r2SCAN+rVV10 run on bare W(110), surface W atom (bonded to 10 W, and to Mo of the adsorbate; level with the adsorbate-free surface's top heavy atom; one of 2 alike) beside reacted MoOCl4 (split into Cl2Mo (on W), O (on W) and 2 × Cl (on W)), coverage 0.88 per nm² (remark: other products may be lower) finished: shortest W–W bond length = 2.67 Å, upper end of the W–W bond-length range = 3.18 Å, W–Mo bond length to the adsorbate = 2.44 Å